According to PBE, MgS (P63mc) has a hole effective mass m_h* harmonically averaged over directions of 0.769 m_0.
At the PBE level, Cd3B2Sn3C2 (P-6m2) (+1.6% biaxial strain parallel to (0001)) shows a strain perpendicular to the (0001) plane of -1.319 %.
According to PBEsol, ordered HgSe0.5Te0.5 (R3m) has an elastic stiffness constant C44 of 12.06 GPa, a Poisson's ratio (Hill) of 0.363, a polycrystalline longitudinal sound velocity of 2.843 km/s, a transverse wave speed c_T in a polycrystalline solid of 1.318 km/s and a Θ_D (elastic) of 139.5 K.
At the MACE-MPA-0 (machine-learned potential) level, PbTiN2 (R-3m) shows an elastic stiffness constant C44 of 60.51 GPa.